Computed values

Formula  Case  Method  Remark  Result
atomic Cl adsorbed on bare α-quartz SiO2(0001), closed by siloxane bridges  coverage of 0.70 nm⁻²  HSE06-D3//r²SCAN+rVV10  not checked against measurements  electronic adsorption energy ΔE_ads, exothermic negative -0.19 eV; adsorption energy using one-half the total energy of free Cl2 as the zero 1.13 eV
pristine surface of amorphous InGaZnO4  surface Ga atom (bonded to H and 3 O; 1.9 Å below the adsorbate-free surface's top heavy atom) beside reacted trisilylamine (split into H8NSi3 (on O and Zn) and H (on Ga)), surface coverage 0.86 nm⁻²  HSE06 ΔSCF on r²SCAN+rVV10 geometries  its lab check passed, but had no case like this; one small patch, and a learned potential made the glass; its calibration, in a metal, may not carry over; other products may be lower  Ga 2p3/2 XPS peak position on a binding-energy scale zeroed at the adsorbate-free surface's vacuum level and calibrated with one measured line 1123.05 eV